formula & space group & system & method & remark & result \\
\hline
1T-VTe$_{2}$ & - & two-dimensional structure, 3L & LDA & - & density of states within about 0.2 eV of the Fermi level 0.847 states/eV per atom; spin polarisation near the Fermi level -0.96 %; largest spin moment on one atom 0.183 μB \\
YIn3 & - & (111) film, about 10 Å thick, with Al for the outermost In & PBEsol & doubtful & density of states within about 0.2 eV of the Fermi level 0.619 states/eV per atom \\
ordered Hf$_{0.5}$Ti$_{0.5}$Si$_{2}$ & F222 & - & PBEsol & - & density of states within about 0.2 eV of the Fermi level 0.339 states/eV per atom \\
NbReSi & P$\bar{6}$2m & - & r2SCAN & - & density of states within about 0.2 eV of the Fermi level 0.637 states/eV per atom \\
Ni & - & (111) surface plane, 16.2 Å thick layer & PBE & - & density of states within about 0.2 eV of the Fermi level 1.770 states/eV per atom; spin polarisation near the Fermi level -80.60 %; largest spin moment on one atom 0.677 μB \\
TiWGe$_{2}$Si$_{2}$ & F222 & (110) surface plane, 4.1 Å thick layer & PBEsol & - & density of states within about 0.2 eV of the Fermi level 0.560 states/eV per atom \\
ZrN & - & (10-10) film, about 8 Å thick, with Hf for the outermost Zr & PBE & - & density of states within about 0.2 eV of the Fermi level 0.389 states/eV per atom \\
TiSe & Pnma & (100) surface, 12.8 Å film & LDA & - & density of states within about 0.2 eV of the Fermi level 0.953 states/eV per atom \\
SnGe$_{4}$Si & P3m1 & - & PBE & doubtful & density of states within about 0.2 eV of the Fermi level 0.055 states/eV per atom \\
CoSBr & Pmmn & two-dimensional structure, 2L & vdW-DF-cx & doubtful: differences from other cells or methods may come from unequal k-meshes, smearings or other settings & density of states within about 0.2 eV of the Fermi level 0.328 states/eV per atom \\
YB$_{12}$ & Fm$\bar{3}$m & (001) surface plane, 11.2 Å thick layer & PBE & - & density of states within about 0.2 eV of the Fermi level 0.169 states/eV per atom \\
Rb$_{2}$OsBr$_{6}$ & Fm$\bar{3}$m & (111) surface plane, 11.9 Å thick layer & WC & - & density of states within about 0.2 eV of the Fermi level 0.587 states/eV per atom; spin polarisation near the Fermi level -98.98 %; largest spin moment on one atom 1.301 μB \\